Computed values

an InCu2Gd(110) slab in #225 (4.6 Å thin film) was studied in HSE06, where its calculated E_gap equals 0.0 eV.

Co substituting for Fe (site 2 of 3) in Fe7Ni in I4/mmm (1 in 28) was studied in PBEsol, where its near-Fermi-level density of states (DOS, window half-width ≈ 0.4 eV) equals 1.043 states/eV per atom, its DOS spin polarization near EF equals -9.65 %, its total magnetization of the cell equals 68.97 μB and its largest local magnetic moment (spin contribution) equals 2.557 μB.